compound; symmetry; case; method; remark; result
NiSi (nickel silicide); Pnma; O in an interstitial position (O_i), O at its preferred site, with 1 Si and 3 Ni in its coordination shell; DFT (r2SCAN); rough, from a coarse k-mesh; relaxation volume 11.3 Å³
HfO2; Pca21; Ta on Hf's site next to Y on Hf's site, in its lowest form at each charge; DFT (r2SCAN); not checked against measurements; "Ω_rel at q = 0 3.9 Å³; biaxial strain coefficient of the formation energy, (001) plane, tensile strain positive, charge state q = 0 -74 meV/%; slope of defect formation energy vs. axial tensile strain, uniaxial stress in the [100] direction, q = 0 -25 meV/%"
monoclinic ZrO2; P21/c; F on O's site next to Nb on Zr's site, in its lowest form at each charge; DFT (r2SCAN); "the pair may not be bound; not checked against measurements"; "relaxation volume for q = +2, EF at the VBM -4.6 Å³; relaxation volume (charge state +2, electron reservoir at the CBM) -4.3 Å³; dE_f/dε_∥ ((001) biaxial strain, tension positive, charge state +2, EF = E_VBM) 118 meV/%; rate of change of formation energy with axial tensile strain, stress applied along [100] only, charge +2, electron chemical potential at the valence band maximum 95 meV/%"
α-quartz SiO2; -; Ga-N pair (GaSi–NO), most stable configuration of each charge state; hybrid DFT (HSE06); not checked against measurements; "relaxation volume for q = -1, EF at the VBM 12.4 Å³; relaxation volume (charge state -1, electron reservoir at the CBM) -4.4 Å³"
bixbyite In2O3; Ia-3; W-Zn pair (WIn–ZnIn), most stable configuration of each charge state; DD-r2SCAN; not checked against measurements; "relaxation volume for q = +2, EF at the VBM -4.0 Å³; relaxation volume (charge state +2, electron reservoir at the CBM) 7.4 Å³; min. slope of formation energy vs. (001) biaxial tensile strain across orientational variants of the defect, q = +2, EF = VBM 11 meV/%; biaxial strain coefficient of the defect formation energy ((001) plane, tensile positive), highest value over all orientations, charge state +2, Fermi energy at the valence-band edge 72 meV/%; strain derivative of the defect formation energy for uniaxial stress along [110] (tensile strain positive), charge state +2, EF at the VBM, minimum over defect orientations -11 meV/%; maximum strain derivative of the defect formation energy over orientations, uniaxial tension along [110], charge state +2, Fermi level at the VBM 33 meV/%"
corundum (Al2O3); -; Mg-vacancy pair (MgAl–VAl), most stable configuration of each charge state; DD-r2SCAN; "the pair may not be bound; not checked against measurements"; "relaxation volume for q = -3, EF at the VBM 10.9 Å³; relaxation volume (charge state -3, electron reservoir at the CBM) -13.3 Å³"
B4 ZnO; -; Sn-vacancy pair (SnZn–VZn), most stable configuration of each charge state; hybrid DFT (HSE06); not checked against measurements; "relaxation volume for q = +2, EF at the VBM 12.9 Å³; relaxation volume (charge state +2, electron reservoir at the CBM) 18.1 Å³; dE_f/dε_∥ ((001) biaxial strain, tension positive, charge state +2, EF = E_VBM) -218 meV/%; strain derivative of the defect formation energy for uniaxial stress along [100] (tensile strain positive), charge state +2, EF at the VBM, minimum over defect orientations -64 meV/%; maximum strain derivative of the defect formation energy over orientations, uniaxial tension along [100], charge state +2, Fermi level at the VBM -60 meV/%"
α-quartz GeO2; P3_121; La in an interstitial position (La_i), most stable configuration on the diffusion path; DFT (r2SCAN); "a rival form or path lies close; depends on the cell's size; not checked against measurements"; "relaxation volume for q = +3, EF at the VBM 24.6 Å³; relaxation volume (charge state +3, electron reservoir at the CBM) 44.6 Å³"
diamond (C); -; Mg-O pair (MgC–OC), most stable configuration of each charge state; DD-r2SCAN; -; "relaxation volume for q = -1, EF at the VBM 12.3 Å³; relaxation volume (charge state -1, electron reservoir at the CBM) 11.4 Å³; min. slope of formation energy vs. (001) biaxial tensile strain across orientational variants of the defect, q = -1, EF = VBM -723 meV/%; biaxial strain coefficient of the defect formation energy ((001) plane, tensile positive), highest value over all orientations, charge state -1, Fermi energy at the valence-band edge -479 meV/%; strain derivative of the defect formation energy for uniaxial stress along [110] (tensile strain positive), charge state -1, EF at the VBM, minimum over defect orientations -432 meV/%; maximum strain derivative of the defect formation energy over orientations, uniaxial tension along [110], charge state -1, Fermi level at the VBM -222 meV/%"
diamond-cubic Ge; -; In-F pair (In_Ge–F_i), most stable configuration of each charge state; DD-r2SCAN; the pair may not be bound; "relaxation volume for q = -2, EF at the VBM 19.4 Å³; relaxation volume (charge state -2, electron reservoir at the CBM) 3.9 Å³; dE_f/dε_∥ ((001) biaxial strain, tension positive, charge state -2, EF = E_VBM) -117 meV/%; strain derivative of the defect formation energy for uniaxial stress along [110] (tensile strain positive), charge state -2, EF at the VBM, minimum over defect orientations -63 meV/%; maximum strain derivative of the defect formation energy over orientations, uniaxial tension along [110], charge state -2, Fermi level at the VBM -51 meV/%"
wurtzite AlN; P6_3mc; Ti-Zn pair (TiAl–ZnAl), most stable configuration of each charge state; DFT (r2SCAN); not checked against measurements; "relaxation volume for q = +1, EF at the VBM 6.2 Å³; relaxation volume (charge state +1, electron reservoir at the CBM) 12.9 Å³; dE_f/dε_∥ ((001) biaxial strain, tension positive, charge state +1, EF = E_VBM) -112 meV/%; strain derivative of the defect formation energy for uniaxial stress along [100] (tensile strain positive), charge state +1, EF at the VBM, minimum over defect orientations -45 meV/%; maximum strain derivative of the defect formation energy over orientations, uniaxial tension along [100], charge state +1, Fermi level at the VBM -38 meV/%"
rutile SnO2; P42/mnm; In on Sn's site next to In on Sn's site, in its lowest form at each charge; DD-r2SCAN; not checked against measurements; Ω_rel at q = 0 10.4 Å³